Computed values

We ran rev-vdW-DF2 on atomic Rh adsorbed on Al/Rh-terminated RhAl(110) precovered with 4.0 Al(CH3) per nm² (cell cross-section 1.01 nm^2) and found that its shortest adsorbate-to-substrate Rh–Al bond distance is 2.42 Å and its shortest bond between an Rh atom of the adsorbate and an Rh atom of the surface is 2.85 Å.
We ran PBEsol on HSE06 geometries on a Ru atom occupying a Si lattice site in 3C-SiC (3C polytype, charge +1, spin 1/2, about D2d symmetry, nucleus: Si with 4 C at 1.88 to 1.92 Å, 3.11 Å from the atom with the most spin, mean of 4 alike) (remark: the isotropic part lacks core polarization) and found that its isotropic hyperfine constant a(²⁹Si) is -32.6 MHz and its b(²⁹Si) (A∥ = a + 2b) is -4.31 MHz.
We ran r2SCAN+rVV10 on rhodium (100) surface, bare before adsorption, with 13.9 × 10¹⁴ Br atoms/cm² adsorbed (1.15 nm^2 surface supercell) (remark: a rebuilt layer, which a real surface needn't reach; its electronic state is in doubt) and found that its number of broken back bonds per cell is 32.
We ran r2SCAN+rVV10//rev-vdW-DF2 on the reaction Hf(N(CH3)2)3(NH)* + H* → Hf(N(CH3)2)2(NH)* + HN(CH3)2* on Hf/N-terminated HfN(100) (remark: the same calculation in rev-vdW-DF2 missed its lab check; a much lower path may exist) and found that its ETS − EIS, with the reactants adsorbed separately as the initial state is 2.46 eV.
When the aqueous cleavage of the Si-N bond of Si(SiH3)2(NH2)-NHSiH3 (a cluster model of silicon-rich nitride) by F⁻ (microsolvated by 3 extra waters, 1 mol/L etchant, associative route) is calculated with ωB97M-V/SMD//B3LYP-D4 (remark: this method missed its lab check; rough, as its top isn't a saddle; ωB97M-V's Si-N barriers are far below those from measured etch rates), the Gibbs free energy of activation ΔG‡ at 25 °C for the greatest climb from the reactants or any previously reached minimum is 77.9 kJ/mol, the base-10 logarithm of the per-bond Eyring rate in s⁻¹ at 25 °C and an etchant concentration of 1 mol L⁻¹ is -0.9 and the log k2 (Eyring, per bond, k2 in M⁻¹ s⁻¹, 25 °C, infinite dilution) is -0.9.
When the Fe_Ti–V_O pair at a (100)-oriented 180° domain wall of tetragonal BaTiO3 (a and b held at SrTiO3 values, defect charge +1, coordinates (0.5, 0.5, 0.5) and (0, 0.5, 0.5) referred to the paraelectric parent cell, one complex in 65 Å² of wall, propagation under a planar-wall constraint) is calculated with r2SCAN on r2SCAN+rVV10 geometries (remark: not checked against measurements), the energy barrier for moving the defect-free domain wall over the same wall area is 0.337 eV.
We ran DD-RSH-CAM on Re on Hf's site in HfZrO4 in P21 (an ordered alloy) and found that its nearest-neighbour Re–O distance, charge state 0 is 1.98 Å, its magnitude of the Re displacement from its lattice site for defect charge 0 is 0.27 Å, its nearest-neighbour Re–O distance, charge state -1 is 2.01 Å, its magnitude of the Re displacement from its lattice site for defect charge -1 is 0.41 Å, its nearest-neighbour Re–O distance, charge state -3 is 2.07 Å and its magnitude of the Re displacement from its lattice site for defect charge -3 is 0.71 Å.
When the etch step *Ti + *OH + HCl(g) + H2O(g) → *Ti-Cl + H2O(g) + H2O(g) (HCl turning OH into H2O, with H2O as the proton's relay) on anatase TiO2(001) with 4.7 terminal OH groups per nm², hydroxylated (1.28 nm^2 surface supercell) is calculated with RPBE//r2SCAN+rVV10 (remark: not checked against measurements; a barrierless path may exist; a higher saddle may lie on the way; the saddle covers only a later part of the step), the activation energy Ea, referenced to the adsorbed state is 0.52 eV.
When the step Al(C2H5)3I* → Al(C2H5)2I* + C2H5* on the θ phase of CuAl2, (101) facet, Al/Cu-terminated is calculated with rev-vdW-DF2 (remark: the surface itself rearranges; the barrier may be too low, as DFT didn't follow the whole path), the Al–C distance in the transition state, breaking bond is 2.54 Å, the TS imaginary mode frequency with a frozen slab (absolute value) is 76 1/cm, the net Bader charge of the adsorbate at the transition state is -0.73 e and the ZPE correction to Ea,fwd is 0.01 eV.
When a free-standing (110) slab, 1.19 nm thick, of AlSc in Pm-3m (number of atomic layers: 5, T: 300 K, transport axis: [1-10]) is calculated with PBEsol on rescaled r2SCAN geometries (remark: not checked against measurements), the G_ball/W (ΔEF = -0.2 eV) is 4.43 G₀/nm, the G_ball/W (ΔEF = -0.1 eV) is 4.90 G₀/nm, the G_ball/W (ΔEF = +0.1 eV) is 6.17 G₀/nm and the G_ball/W (ΔEF = +0.2 eV) is 6.92 G₀/nm.
When TaI5 adsorbed on Al-terminated Al3Ta(110) precovered with 17.2 H per nm² (1.4 nm² cell) is calculated with optB88-vdW//rev-vdW-DF2 (remark: the same calculation in rev-vdW-DF2 missed its lab check on clean surfaces; the surface itself rearranges; it may split as it lands; an adsorbed state may be short-lived; the search may have missed a lower arrangement of the layer; may include a further rebuilding of the surface; it binds differently on the clean surface), the adsorption energy relative to that on the clean surface (positive = destabilized) is 0.63 eV.
When the reaction Zr* + 4 F* + 4 CH3COOH(g) → Zr vacancy + Zr(CH3COO)4(g) + 4 HF(g) at a top Zr atom (originally bonded to 6 F) on β-ZrF4 (100) surface (1.54 nm^2 surface supercell) is calculated with rev-vdW-DF2//r2SCAN+rVV10 (remark: r2SCAN+rVV10 missed its lab check on which materials etch), the net reaction energy per atom removed is 3.22 eV.
We ran r2SCAN with semicore states on an In atom (bonded to 5 O at 2.07 to 2.49 Å) in amorphous In-Zn oxide (In:Zn = 5:1) (defect-free, quenched sample 6) (remark: such values missed their lab check, which had only other elements; a learned potential made the glass) and found that its C_Q (e²qQ/h) of ¹¹⁵In is 235 MHz.
When Pt(CH3)2(cod) adsorbed on Pt(111) (cod: 1,5-cyclooctadiene) is calculated with rev-vdW-DF2 (remark: this method missed its lab check on binding energies), the ΔG_ads (harmonic approximation, 200 °C, 10 Pa) is -0.65 eV, the ΔG_ads (harmonic approximation, 300 °C, 10 Pa) is -0.34 eV and the ΔG_ads (harmonic approximation, 400 °C, 10 Pa) is -0.04 eV.
We ran r2SCAN+rVV10 on Ca,Nb-codoped polar orthorhombic HfO2 (Pca2₁) with 6.25% Ca and 12.5% Nb on the cation sites (zero pressure, one Hf26Nb4Ca2O64 SQS) (remark: not checked against measurements) and found that its Hill-averaged bulk modulus is 212 GPa and its Hill shear modulus, GH is 105 GPa.
When the complex formed by a N substitutional and a S substitutional in cubic diamond (C) (charge +2, spin 1/2, about C3v symmetry, nucleus: C with 1 N at 1.49 Å and 3 C at 1.52 to 1.56 Å, 1.49 Å from the atom with the most spin, mean of 3 alike) is calculated with HSE06 hybrid DFT, the carbon-13 contact hyperfine coupling is -6.50 MHz, the b(¹³C) (where A∥ = a + 2b) is 1.04 MHz, the net spin within the atom's Voronoi cell is -0.006 electrons, the l = 0 projected spin population in the atom's PAW sphere is -0.001 electrons and the local p-channel spin population (PAW-sphere projection) is -0.010 electrons.
We ran TASK on r2SCAN+rVV10 geometries on a shorted capacitor of wurtzite Al0.67Sc0.33N (0001) between Ti-ended TiN(111) electrodes (8 cation planes thick, ordered alloy with zigzag chains of the rarer cation, rock-salt TiN strained to fit the film, abrupt single-domain model, with 1 N removed and 1 O added for each outermost cation at its top interface, polarized away from the top interface) (remark: the same calculation in HSE06 missed its lab check; the electrode is strained by up to 5.6%) and found that its electron barrier Φe at the interface with negative bound polarization charge is 1.40 eV, its Φn (P pointing toward the interface) is 2.12 eV, its φBp at the interface where P points from the electrode into the film is 2.65 eV and its p-type SBH (polarization into the interface) is 1.93 eV.
When an O atom (bonded to 3 In; 2.44 Å from the defect) at interstitial H (charge -1; as a hydroxyl; nearest metals Zn at 2.3 Å, Zn at 2.4 Å, In at 2.8 Å, Zn at 3.0 Å and In at 3.0 Å) in amorphous In-Zn oxide (In:Zn = 1:2) is calculated with HSE06 on r2SCAN geometries (remark: such values missed their lab check; a learned potential made the glass; it may ionize in a larger cell; metals trap two of the electrons, and in HSE06 such forms are almost never as stable as charge +1), the ¹⁷O NMR quadrupolar coupling parameter C_Q is 6.05 MHz.
When the breaking of the Si-N bond by F⁻(aq) in silicon nitride modeled as the cluster Si(NH2)3-NH2 (microsolvated by 2 extra waters, 1 mol/L etchant, associative route) is calculated with ωB97M-V/C-PCM//B3LYP-D4 (remark: this method missed its lab check), the relative Gibbs energy of the pre-reactive complex (25 °C, separated reactants as zero) is 36.0 kJ/mol, the first transition-state free energy referenced to the reactants at infinite separation (silicon–fluorine bond formation, 25 °C) is 65.7 kJ/mol, the relative Gibbs energy of intermediate 1 (adduct, 25 °C, separated reactants = 0) is 45.5 kJ/mol, the TS2 free energy referenced to the free reactants (H-transfer step, T = 25 °C) is 50.5 kJ/mol, the relative Gibbs energy of the adduct INT2 (25 °C, separated reactants as zero) is 50.6 kJ/mol and the free energy of the third transition state (Si-N bond breaking) with respect to the isolated reactants at 25 °C is 69.6 kJ/mol.
We ran PBE0-D3(BJ) on r2SCAN+rVV10 geometries on the reaction Si-O + H2S → Si-SH + H-O of one molecule with one Si-O bond in Si36F8O68 model of FSG (SiOF) containing 7 atom % F (attack at the Si of one SiO4 unit, 1.61 Å bond taken as typical, leaving O shared by 2 Si with a bridging angle of 168°) (remark: the same calculation in r2SCAN+rVV10 missed its lab check on reaction energies; the glass is a bond-switching model) and found that its ΔE_rxn (vs. free molecule + empty glass, negative = favourable) is 0.93 eV.
When the reaction CH3OH* → CH3O* + H* on Ir(211) precovered with 1.6 acac per nm² (1.82 nm² cell, acac: acetylacetonate) is calculated with harmonic transition-state theory on RPBE//rev-vdW-DF2 (remark: the layer has a lower arrangement that the search missed; the barrier may be too high, as the path starts above the reactants' lowest state; the search may have missed a lower arrangement of the layer), the log10 k_fwd (s⁻¹) at 200 °C is 9.0, the log10 k_fwd (s⁻¹) at 300 °C is 9.7, the log10 k_fwd (s⁻¹) at 400 °C is 10.3 and the log10 of the reverse rate constant in s⁻¹ at 300 °C, per site at unit coverages is 3.6.
When C trapped at a vacancy of Si in TiSi2 in Cmcm (the lowest of the inequivalent Si sites, C next to 2 Si and 2 Ti) is calculated with RPBE on rescaled r2SCAN geometries (remark: not checked against measurements), the ZPE-uncorrected E_bind(C_i–vacancy) with attraction taken as positive is 1.00 eV and the zero-point-corrected vacancy binding energy E_bind of interstitial C (ZPE from r2SCAN, positive when binding is favorable) is 1.05 eV.
When vanadium (V, which isn't a vacancy) on La's site in hexagonal La2O3 in P-3m1 (net spin 3 μB at charge -1 and 4 μB at charge -2, in a metastable form at charge -1) is calculated with HISS (remark: it has rearranged away from the named sites; the host also self-traps holes; such values missed their lab check), the FWHM at 0 K of the luminescence from hole capture by a centre of charge -2 is 0.52 eV.
When an O atom (neighbours Zn at 1.95 Å (which has 4 O), In at 2.09 Å (6 O), In at 2.11 Å (6 O)) in amorphous indium-zinc oxide (2:1 In:Zn) (defect-free, melt-quenched sample 2, broadened by 1 eV, energy scale aligned to the experimental peak of ZnO) is calculated with r2SCAN with a full core hole (remark: such values missed their lab check; a learned potential made the glass), the oxygen K-edge absorption peak energy (5th of 5 peaks) is 545.4 eV.
We ran r2SCAN meta-GGA on an O atom (bonded to 3 Ga; 3.18 Å from the defect) at an O vacancy (charge +2; the missing O was bonded to 3 Ga; nearest metals Ga at 1.9 Å, Ga at 2.2 Å, Ga at 2.3 Å, Ga at 3.0 Å and Ga at 3.5 Å) in amorphous gallium-zinc oxide (5:1 Ga:Zn) (remark: not checked against measurements; a learned potential made the glass; without the cell's charged background, about 0.2 eV higher per unit of positive charge; with the core hole its sign may differ) and found that its initial-state contribution to the O 1s binding energy shift from the average over O atoms in the defect-free film is 0.49 eV and its O 1s binding energy shift in the initial-state approximation, relative to the same atom without the defect is -0.01 eV.
When a surface Co atom (bonded to 7 Si, and to Cl of the adsorbate; 0.5 Å below the adsorbate-free surface's top heavy atom; one of 2 alike) beside reacted SnCl4 (split into Cl2Sn (on Co and Si) and 2 × Cl (on Co and Si)) on clean CoSi2(111) with the surface stacking sequence Si/Co/Si (0.91 nm⁻² coverage) is calculated with r2SCAN ΔSCF on r2SCAN+rVV10 geometries (remark: its lab check passed, but had no case like this; its calibration, in a metal, may not carry over; other products may be lower), the BE(Co 2p3/2) relative to the Fermi edge with single-line experimental calibration is 778.32 eV.
We ran PBEsol on HSE06 geometries on S on N's site next to Zn on Al's site in wurtzite AlN in P63mc (charge +1, spin 1/2, about Cs symmetry, nucleus: N with 4 Al at 1.89 to 1.90 Å, 2.91 Å from the atom with the most spin, mean of 2 alike) and found that its a_iso(¹⁴N) is 1.59 MHz, its axial part b of the ¹⁴N hyperfine interaction (A∥ = a_iso + 2b) is 2.66 MHz, its ¹⁴N quadrupole coupling constant e²qQ/h is 0.29 MHz and its net spin within the atom's Voronoi cell is 0.051 electrons.
When OH adsorbed on the Mo(321) surface precovered with 3.0 × 10^14 (CH3)3CN/cm² (cell cross-section 1.67 nm^2) is calculated with RPBE//rev-vdW-DF2 (remark: the same calculation in rev-vdW-DF2 missed its lab check on clean surfaces; the layer has a lower arrangement that the search missed; the search may have missed a lower arrangement of the layer; the clean surface's cell may differ in width), the adsorption energy relative to that on the clean surface (positive = destabilized) is 0.32 eV.
We ran r2SCAN+rVV10 on the band of the antisymmetric C-H stretch of CH2 bonded to C and three Ru (one mode per cell) at the reacting site before the step ZnEt* → Zn* + Et* (earlier: ZnEt2 dissociates at its bond to Et) on pristine Ru(0001) (supercell cross-section 1.0 nm²) (remark: not checked against measurements) and found that its IR band intensity per simulation cell (electric field along the surface normal) is 0.3 km/mol.
When a C atom occupying a N lattice site in beta-Si3N4 (2c N site (threefold axis), q = +1, C off-site, no free-carrier scattering, 1×10²⁰ cm⁻³, direction-averaged) is calculated with HSE06 (partly with r2SCAN force constants) + T-matrix and Boltzmann transport (remark: the same calculation in r2SCAN missed its lab check on dopants that give free carriers; the defect's scattering is probably a little low; this method makes the pure crystal's conductivity far too high), the κ_lat at 300 K with the defect modeled as a pure force-constant perturbation is 140 W/(m K).
When an O atom (bonded to 2 In and 2 Ga; 3.64 Å from the defect) at interstitial H (charge +1; as a hydroxyl; nearest metals Ga at 2.3 Å, Ga at 2.4 Å, In at 2.5 Å, Ga at 3.0 Å and In at 3.0 Å) in amorphous In-Ga oxide (In:Ga = 1:2) is calculated with r2SCAN meta-GGA (remark: such values missed their lab check; a learned potential made the glass), the ¹⁷O NMR quadrupolar coupling parameter C_Q is -1.98 MHz and the EFG tensor asymmetry is 0.74.
When a Cl atom (bonded to Mo, and to Hf of the surface; Cl-Mo 2.60 Å, Cl-surface Hf 2.65 Å) of intact adsorbed MoOCl4 on pristine (-111) facet of m-HfO2 (0.76 nm⁻² coverage) is calculated with HSE06 ΔSCF on r2SCAN+rVV10 geometries (remark: not checked against measurements), the Cl 2p3/2 XPS chemical shift referenced to the Cl atom bonded to Mo in the free MoOCl4 molecule is -2.03 eV.